Computed values

| Compound | Space group | Functional | Valence-band spin splitting [meV] | Valence-band linear Rashba/Dresselhaus spin-splitting coefficient [eV Å] | Spin-orbit-induced spin splitting in the conduction band [meV] | SOC-induced spin-splitting parameter α (conduction band) [eV Å] |
|---|---|---|---|---|---|---|
| Y₂HfS₅ | Pnma, no. 62 | r2SCAN + SOC | 0.00 | 0.00 | 0.00 | 0.00 |
| Rb4Re6S13 | C2/c | r2SCAN + SOC | 0.00 | 0.00 | 0.00 | 0.00 |
| mazorite (Ba₃(PO₄)₂) | - | r2SCAN + SOC | 0.00 | 0.00 | 0.00 | 0.00 |
| Sr₃Lu(BO₃)₃ | R-3, no. 148 | r2SCAN + SOC | 0.00 | 0.00 | 0.00 | 0.00 |